Task: estimate the r2SCAN on HSE06 geometries result for a germanium–silicon divacancy in zinc blende Si0.5Ge0.5 (an ordered alloy, charge -3, spin 1/2, about C1 symmetry, nucleus: Ge with 3 Si at 2.42 to 2.45 Å, 3.41 Å from the atom with the most spin) (remark: sensitive to the k-mesh; the isotropic part lacks core polarization).
Answer: a_iso(⁷³Ge) -112 MHz and b(⁷³Ge) (hyperfine tensor with A∥ = a + 2b) -5.31 MHz